Calculated properties

Calculations on the reaction O-Ti(C5H5)(NMe2)2* + O3 → O-Ti(NMe2)2(C5H5O3)* (oxidant's insertion; following O-H* + TiCp(NMe2)3 → O-Ti(C5H5)(NMe2)2* + HNMe2; the grafted Ti is bonded to one O of the surface) on silanol-terminated SiO2(101) in the α-cristobalite structure, αOH = 4.9 OH/nm² (single silanols only) (1.63 nm² surface cell) with transition-state theory on RPBE//r²SCAN+rVV10 (remark: not checked against measurements; a higher saddle may lie on the way; an electron probably moves on adsorption; one determinant describes ozone poorly; the surface has already gained unpaired spins) yield a log10 of the rate constant of crossing the barrier in s⁻¹ (from the adsorbed state, 100 °C) of -0.2, a log10 of the rate constant of crossing the barrier in s⁻¹ (from the adsorbed state, 200 °C) of 2.3, a log10 of the rate constant of crossing the barrier in s⁻¹ (from the adsorbed state, 300 °C) of 4.0 and a log10 of the rate constant of crossing the barrier in s⁻¹ (from the adsorbed state, 400 °C) of 5.2. With transition-state theory on HSE06-D3(BJ)//r²SCAN+rVV10, we obtain for the reaction Si-H* + Al2Me6 → Si-Al2Me5* + CH4 (ligand exchange on a hydrogen-ended surface) on Si(100)-(2×1), with one H on each dimer atom (1.18 nm² cell) (remark: not checked against measurements) a log10 of the rate constant of crossing the barrier in s⁻¹ (from the adsorbed state, 100 °C) of -8.3, a log10 of the rate constant of crossing the barrier in s⁻¹ (from the adsorbed state, 200 °C) of -3.8, a log10 of the rate constant of crossing the barrier in s⁻¹ (from the adsorbed state, 300 °C) of -0.9 and a log10 of the rate constant of crossing the barrier in s⁻¹ (from the adsorbed state, 400 °C) of 1.1. Calculations on the etch step (*N)2(*NH)SiF + HF(g) + NH3(g) → (*N)(*NH)SiF2 + *NH + NH3(g) (HF breaking the Si-N back bond (to *N), with NH3 as the proton's relay) on β-Si3N4(0001) with 6.0 NH2 and 6.0 NH per nm² (1.50 nm² cell) with transition-state theory on ωB97M-V//r²SCAN+rVV10 with a CCSD(T) cluster correction (remark: r2SCAN+rVV10 missed its lab check on barriers; a higher saddle may lie on the way; the saddle covers only a later part of the step) yield a log10 of the rate constant of crossing the barrier in s⁻¹ (from the adsorbed state, 25 °C) of -8.5, a log10 of the rate constant of crossing the barrier in s⁻¹ (from the adsorbed state, 250 °C) of 0.6 and a log10 of the rate constant of crossing the barrier in s⁻¹ (from the adsorbed state, 600 °C) of 5.4.